Computed values

polar orthorhombic (Pca21) ZrO2 with N on 3.12% of the anion sites and H on 3.12% of the anion sites, stress-free, Zr32O60N2H2 cell, uniform polarization reversal with oxygen crossing the cation planes, through Pbcm; PBEsol (remark: the same calculation in r2SCAN+rVV10 missed its lab check; real films switch at far lower fields); theoretical intrinsic coercivity from the steepest slope of the polarization-reversal path, forward 15.1 MV/cm; homogeneous-switching coercive field from the path's steepest slope, backward 14.9 MV/cm
polar orthorhombic (Pca21) ZrO2 with Ga on 6.25% of the cation sites and compensating vacancies on 1.56% of the O sites, (111) film at +1% biaxial strain, one quasi-random Zr30Ga2O63 cell, uniform polarization reversal with oxygen crossing the cation planes, through Pbcm; r2SCAN (remark: the same calculation in r2SCAN+rVV10 missed its lab check; real films switch at far lower fields); theoretical intrinsic coercivity from the steepest slope of the polarization-reversal path, forward 15.2 MV/cm; homogeneous-switching coercive field from the path's steepest slope, backward 14.4 MV/cm
HfO2:(Al,V) in the polar Pca2₁ phase, on 3.12% and 3.12% of cation sites respectively, stress-free, one quasi-random Hf30AlVO64 cell, uniform polarization reversal through the tetragonal structure; PBEsol (remark: the same calculation in r2SCAN+rVV10 missed its lab check; the tetragonal structure is distorted; real films switch at far lower fields); theoretical intrinsic coercivity from the steepest slope of the polarization-reversal path, forward 13.0 MV/cm; homogeneous-switching coercive field from the path's steepest slope, backward 14.2 MV/cm
polar orthorhombic (Pca21) ZrO2 with Zn on 3.12% of the cation sites and compensating vacancies on 1.56% of the O sites, (001) film at +2% biaxial strain, one quasi-random Zr31ZnO63 cell, uniform polarization reversal with oxygen crossing the cation planes, through Pbcm; r2SCAN (remark: the same calculation in r2SCAN+rVV10 missed its lab check; real films switch at far lower fields); theoretical intrinsic coercivity from the steepest slope of the polarization-reversal path, forward 14.3 MV/cm; homogeneous-switching coercive field from the path's steepest slope, backward 14.3 MV/cm
ferroelectric orthorhombic (Pca2_1) ZrO2 with 3.12% uncompensated oxygen vacancies (per O site), (001) film at 0% biaxial strain, Zr32O62 cell, uniform polarization reversal through the tetragonal structure; LDA (remark: the same calculation in r2SCAN+rVV10 missed its lab check; real films switch at far lower fields); theoretical intrinsic coercivity from the steepest slope of the polarization-reversal path, forward 11.6 MV/cm; homogeneous-switching coercive field from the path's steepest slope, backward 11.5 MV/cm
ZrO2:(Ca,Nb) in the polar Pca2₁ phase, on 6.25% and 12.5% of cation sites respectively, stress-free, one quasi-random Zr26Nb4Ca2O64 cell, uniform polarization reversal with oxygen crossing the cation planes, through Pbcm; r2SCAN (remark: the same calculation in r2SCAN+rVV10 missed its lab check; real films switch at far lower fields); theoretical intrinsic coercivity from the steepest slope of the polarization-reversal path, forward 14.4 MV/cm; homogeneous-switching coercive field from the path's steepest slope, backward 17.6 MV/cm
polar orthorhombic (Pca21) HfO2 with S on 6.25% of the anion sites, stress-free, Hf32O60S4 cell, uniform polarization reversal through the tetragonal structure; PBEsol (remark: the same calculation in r2SCAN+rVV10 missed its lab check; the tetragonal structure is distorted; real films switch at far lower fields); theoretical intrinsic coercivity from the steepest slope of the polarization-reversal path, forward 18.0 MV/cm; homogeneous-switching coercive field from the path's steepest slope, backward 18.0 MV/cm
polar orthorhombic (Pca21) HfO2 with Sc on 12.5% of the cation sites and compensating vacancies on 3.12% of the O sites, (001) film at +2% biaxial strain, one quasi-random Hf28Sc4O62 cell, uniform polarization reversal with oxygen crossing the cation planes, through Pbcm; PBEsol (remark: the same calculation in r2SCAN+rVV10 missed its lab check; includes an atom's hop to another site; real films switch at far lower fields); theoretical intrinsic coercivity from the steepest slope of the polarization-reversal path, forward 16.1 MV/cm; homogeneous-switching coercive field from the path's steepest slope, backward 17.5 MV/cm
polar orthorhombic (Pca21) Hf0.5Zr0.5O2 with Lu on 6.25% of the cation sites and compensating vacancies on 1.56% of the O sites, (001) film at -2% biaxial strain, one quasi-random Hf15Zr15Lu2O63 cell, uniform polarization reversal with the polar and spacer layers swapping roles; r2SCAN (remark: the same calculation in r2SCAN+rVV10 missed its lab check; real films switch at far lower fields); theoretical intrinsic coercivity from the steepest slope of the polarization-reversal path, forward 11.0 MV/cm; homogeneous-switching coercive field from the path's steepest slope, backward 9.5 MV/cm
polar orthorhombic (Pca21) HfO2 with Sc on 6.25% of the cation sites and compensating vacancies on 1.56% of the O sites, (111) film at 0% biaxial strain, one quasi-random Hf30Sc2O63 cell, uniform polarization reversal with oxygen crossing the cation planes, through Pbcm; LDA (remark: the same calculation in r2SCAN+rVV10 missed its lab check; real films switch at far lower fields); theoretical intrinsic coercivity from the steepest slope of the polarization-reversal path, forward 19.8 MV/cm; homogeneous-switching coercive field from the path's steepest slope, backward 19.2 MV/cm
wurtzite Zn0.67Mg0.33O with Si on 2.08% of the cation sites and compensating vacancies on 2.08% of the cation sites, stress-free, one quasi-random Zn30Mg16SiO48 cell, uniform polarization reversal through the layered hexagonal structure; r2SCAN+rVV10 (remark: this method missed its lab check; real films switch at far lower fields); theoretical intrinsic coercivity from the steepest slope of the polarization-reversal path, forward 11.0 MV/cm; homogeneous-switching coercive field from the path's steepest slope, backward 9.8 MV/cm
wurtzite Al0.75Sc0.25N co-doped with Zn (4.17% of cation sites) and Hf (4.17% of cation sites), stress-free, one quasi-random Al32Sc12Hf2Zn2N48 cell, uniform polarization reversal through the layered hexagonal structure; LDA (remark: the same calculation in r2SCAN+rVV10 missed its lab check; real films switch at far lower fields); theoretical intrinsic coercivity from the steepest slope of the polarization-reversal path, forward 9.8 MV/cm; homogeneous-switching coercive field from the path's steepest slope, backward 9.5 MV/cm
polar orthorhombic (Pca21) ZrO2 with La on 12.5% of the cation sites and Mo on 6.25% of the cation sites, stress-free, one quasi-random Zr26La4Mo2O64 cell, uniform polarization reversal through the tetragonal structure; LDA (remark: the same calculation in r2SCAN+rVV10 missed its lab check; probably an upper bound; the tetragonal structure is distorted; real films switch at far lower fields); theoretical intrinsic coercivity from the steepest slope of the polarization-reversal path, forward 9.5 MV/cm; homogeneous-switching coercive field from the path's steepest slope, backward 12.4 MV/cm
wurtzite AlN with Mg on 16.7% of the cation sites and Si on 16.7% of the cation sites, (0001) film at +3% biaxial strain, one quasi-random Al32Mg8Si8N48 cell, uniform polarization reversal through the layered hexagonal structure; r2SCAN (remark: the same calculation in r2SCAN+rVV10 missed its lab check; real films switch at far lower fields); theoretical intrinsic coercivity from the steepest slope of the polarization-reversal path, forward 26.9 MV/cm; homogeneous-switching coercive field from the path's steepest slope, backward 26.8 MV/cm
HfO2:(Sr,Ta) in the polar Pca2₁ phase, on 6.25% and 12.5% of cation sites respectively, stress-free, one quasi-random Hf26Ta4Sr2O64 cell, uniform polarization reversal with the polar and spacer layers swapping roles; PBEsol (remark: the same calculation in r2SCAN+rVV10 missed its lab check; real films switch at far lower fields); theoretical intrinsic coercivity from the steepest slope of the polarization-reversal path, forward 9.4 MV/cm; homogeneous-switching coercive field from the path's steepest slope, backward 9.5 MV/cm
polar orthorhombic (Pca21) HfO2 with N on 1.56% of the anion sites and F on 1.56% of the anion sites, stress-free, Hf32O62NF cell, uniform polarization reversal through the tetragonal structure; r2SCAN+rVV10 (remark: this method missed its lab check; real films switch at far lower fields); theoretical intrinsic coercivity from the steepest slope of the polarization-reversal path, forward 19.7 MV/cm; homogeneous-switching coercive field from the path's steepest slope, backward 18.4 MV/cm